Simulation summary

At the PBE0-D3(BJ)//ωB97X-D3(BJ) level, the exchange reaction MoBr$_{4}$(g) + Si$_{2}$H$_{6}$(g) → MoHBr$_{3}$(g) + SiH$_{3}$SiH$_{2}$Br(g) (remark: not checked against measurements) shows an activation enthalpy at 298 K (from separated reactants, triplet path) of 79.0 kJ/mol.
According to ωB97M(2)//PBE0-D3(BJ), the gas-phase reaction GaH2(vinyl) → GaH3 + C2H2 (remark: not checked against measurements) has an activation enthalpy at 298 K (one step) of 205.1 kJ/mol.
According to PW6B95-D3(BJ)//ωB97X-D3(BJ), the gas-phase reaction CoCp(CO) + SiF(OH)(OSiH3)2 → CoH(OSiF(OSiH3)2)Cp(CO) (second reactant: a molecular model of a silanol beside a fluoride; surface modeled: silica) (remark: not checked against measurements) has an activation enthalpy at 298 K (from separated reactants, singlet path) of 85.2 kJ/mol.
At the CCSD(T)//ωB97X-D3(BJ) level, the gas-phase abstraction reaction of MoO$_{2}$Br$_{2}$ with CH$_{3}$ to give MoO$_{2}$Br and CH$_{3}$Br (remark: the same calculation in ωB97M-V missed its lab check on activation energies; the saddle lies below the separated products; its basis overbinds saddles with such heavy atoms, so the barrier is probably too low) shows an activation enthalpy at 298 K (from separated reactants, doublet path) of 50.0 kJ/mol.
At the PBE0-D3(BJ)//ωB97X-D3(BJ) level, the gas-phase oxidative addition Pt(CH3)2(CO)2 + NH3 → PtH(CH3)2(NH2)(CO)2 (remark: the same calculation in ωB97M-V missed its lab check on activation energies) shows an activation enthalpy at 298 K (from separated reactants, singlet path) of 265.8 kJ/mol.
According to r2SCAN-D4//ωB97X-D3(BJ), the gas-phase oxidative addition MoCp2 + CH4 → MoH(CH3)Cp2 (remark: the same calculation in ωB97M-V missed its lab check on activation energies) has an activation enthalpy at 298 K (from separated reactants, triplet path) of 147.1 kJ/mol.
According to r2SCAN-D4//ωB97X-D3(BJ), the silylation channel of the gas-phase HfCl$_{4}$ + SiH$_{2}$Cl$_{2}$ reaction leading to Hf(SiHCl$_{2}$)Cl$_{3}$ + HCl (remark: not checked against measurements; the saddle lies below the separated products) has an activation enthalpy at 298 K (from separated reactants, singlet path) of 181.7 kJ/mol.
At the PBE0-D3(BJ) level, the gas-phase reaction TiI4 + H2S → TiI3(SH) + HI (remark: not checked against measurements; the barrier from the reactants' complex may be much higher) shows an activation enthalpy at 298 K (one step, from separated reactants) of 66.1 kJ/mol and an activation entropy at 298 K and 1 bar (one step, from separated reactants) of -130 J/(mol K).
According to PW6B95-D3(BJ)//ωB97X-D3(BJ), the homogeneous gas reaction Ti(CH$_{3}$)Cl$_{3}$ + H → Ti(CH$_{3}$)Cl$_{2}$ + HCl (abstraction by H) (remark: the same calculation in ωB97M-V missed its lab check on activation energies; a far lower saddle may exist) has an activation enthalpy at 298 K (from separated reactants, doublet path) of 1.0 kJ/mol.
At the CCSD(T)//PBE0-D3(BJ) level, the gas-phase reaction SiH3Me + H2O → SiH2Me(OH) + H2 (remark: not checked against measurements; the barrier from the reactants' complex may be much higher) shows an activation enthalpy at 298 K (one step, from separated reactants) of 159.1 kJ/mol.
At the ωB97M(2)//PBE0-D3(BJ) level, the gas-phase reaction Rh(OAc)3 + H2 → RhH(OAc)2 + AcOH (remark: not checked against measurements; oxidative addition wasn't searched) shows an activation enthalpy at 298 K (one step, from separated reactants) of 76.0 kJ/mol.
At the PBE0-D3(BJ)//ωB97X-D3(BJ) level, the gas-phase reaction HfCpCl3 + cyclo[CH2SiH2CH2SiH2] → Hf(CH2SiH2CH2SiH2(cyclo[CHCHCHCHCH]))Cl3 (second reactant: a molecular model of a carbosilane ring of two Si; surface modeled: a low-k organosilicate) (remark: not checked against measurements; another of the model's groups binds in the highest saddle, which may lie too low) shows an activation enthalpy at 298 K (from separated reactants, singlet path) of 193.1 kJ/mol.